Calculated properties

Within PBEsol+DMFT, tetragonal dimanganese arsenide (P4/nmm) is found to have a largest lasting moment of a d shell in the paramagnet of 2.890 μB and a largest instantaneous moment of a d shell of 3.214 μB.